DFT results

[r2SCAN+rVV10] CmBr2Cl (Pm): formation energy = -2.24 eV per atom
[r2SCAN meta-GGA] Sr2Au6Ga (Fm-3m): mean Bader basin volume (Sr) = 17.9 Å³, mean Bader basin volume (Au) = 25.5 Å³, mean Bader basin volume (Ga) = 12.6 Å³
[r2SCAN meta-GGA] Y5Ag4In (P4/mmm): formation energy = -0.38 eV per atom
[r2SCAN meta-GGA] Sc3Pd4Sn (P4/mmm) (remark: metallic, and in good metals electrons carry most of the heat): bulk over shear modulus = 3.87, longitudinal sound speed = 4.61 km/s, transverse sound speed = 2.02 km/s, mean sound speed = 2.28 km/s, Debye temperature = 260 K, minimum lattice thermal conductivity = 0.71 W/(m K)